DFT results

[DFT-HSE06] cubic yttrium(III) oxide, diffusion of the C_O-V_O complex, path: the lowest for long-range travel, charge 0 (remark: not checked against measurements): migration barrier = 2.61 eV